## Ca2Pd3Cu [R-3m, rhombohedral]
r²SCAN results
volume: 18.2 Å³/atom